Formula & Symmetry & Functional & Debye temperature from elastic constants [K] \\
\hline
BaMgPdCd intermetallic & R3m & HSEsol & 175.7 \\
SnSi4Ge5 & Imm2 & PET-MAD-S 1.6 (machine-learned potential) & 366.8 \\
BiMgS$_{2}$I & C2/m & PET-MAD-S 1.6 (machine-learned potential) & 227.5 \\
strontium barium titanium nitride SrBaTi$_{2}$N$_{4}$ & P4mm & DFT (PBEsol) & 423.5 \\
Li2NbSbO6 & R-3 & DFT (PBEsol) & 664.0 \\
AuPb intermetallic & P2$_{1}$/m & DFT (PBEsol) & 118.3 \\
LuCsSeTe & R3m & DFT (PBEsol) & 179.3 \\
BaLu$_{3}$ intermetallic & P4/mmm & DFT (PBEsol) & 151.4 \\
hafnium tantalum nickel silicide HfTaNiSi$_{3}$ & Amm2 & HSE06 hybrid DFT & 386.4 \\
CdY$_{2}$Ag intermetallic & P4/mmm & DFT (PBEsol) & 225.6 \\
CuK$_{4}$P$_{2}$S$_{8}$ & P$\bar{1}$ & DFT (PBEsol) & 203.1 \\
Zn$_{2}$Cd$_{4}$SSe$_{5}$ & P3m1 & DFT (PBEsol) & 206.1 \\